{"compound": "As2Te12Cl4", "space_group": "C2, No. 5", "method": "hybrid DFT (HSE06)", "theoretical minimum vertical gap between the valence and conduction bands [eV]": 1.16}
{"compound": "Sr4Hg3Tl", "space_group": "P4/mmm, No. 123", "method": "DFT (r2SCAN)", "density [g/cc]": 7.54, "signed distance to the hull of all other phases (positive above) [meV atom⁻¹]": 3, "cohesive energy [eV atom⁻¹]": 1.90, "Fermi-level density of states [per eV per atom]": 0.59}
{"compound": "TlSnF3", "space_group": "Pc", "method": "r2SCAN+rVV10", "mean atomic volume [Å³ per atom]": 18.8}
{"compound": "RbCr4O8", "space_group": "I4/m, No. 87", "method": "DFT (r2SCAN)", "formation energy [eV atom⁻¹]": -2.26}
{"compound": "CsFe(CO3)2", "space_group": "R-3", "method": "DFT (r2SCAN)", "formation energy [eV atom⁻¹]": -1.65}
{"compound": "CaAu4Al8", "space_group": "I4/mmm, No. 139", "method": "DFT (r2SCAN)", "magnetization M [μB/atom]": 0.00}
{"compound": "PbMoF5", "space_group": "Amm2, No. 38", "method": "DFT (r2SCAN)", "maximum atomic magnetic moment μ_max [μ_B]": 1.20, "saturation magnetic polarisation J_s [T]": 0.00, "min(E_non-FM) − E_FM [meV per magnetic atom]": -300}
{"compound": "Mg3MoN4", "space_group": "Cmcm", "method": "DFT (r2SCAN)", "formation energy [eV atom⁻¹]": -0.96}
{"compound": "LiMg3GaO5", "space_group": "C2/m, No. 12", "method": "hybrid DFT (HSE06)", "theoretical energy band gap [eV]": 6.15}
{"compound": "GaClF2", "space_group": "C2/m, No. 12", "method": "r2SCAN+rVV10", "mean atomic volume [Å³ per atom]": 16.0}
{"compound": "CeHfNi8B2", "space_group": "P6/mmm, No. 191", "method": "DFT (r2SCAN)", "formation energy [eV atom⁻¹]": -0.45}
{"compound": "Cs2NaTlF6", "space_group": "Fm-3m, No. 225", "method": "r2SCAN+rVV10", "formation energy [eV atom⁻¹]": -2.74}
{"compound": "KCu3PtO6", "space_group": "R-3m, No. 166", "method": "DFT (r2SCAN)", "formation energy [eV atom⁻¹]": -0.86}
{"compound": "NaLi2Zn3P3", "space_group": "R3m, No. 160", "method": "r2SCAN+rVV10", "density [g/cc]": 3.85, "signed distance to the hull of all other phases (positive above) [meV atom⁻¹]": 103, "cohesive energy [eV atom⁻¹]": 2.73}
{"compound": "Ac2NiCoO6", "space_group": "P-3m1, No. 164", "method": "r2SCAN+U", "maximum atomic magnetic moment μ_max [μ_B]": 1.61, "saturation magnetic polarisation J_s [T]": 0.29, "min(E_non-FM) − E_FM [meV per magnetic atom]": 10}
{"compound": "MgHfNi2H6", "space_group": "Amm2, No. 38", "method": "DFT (r2SCAN)", "mean atomic volume [Å³ per atom]": 7.7}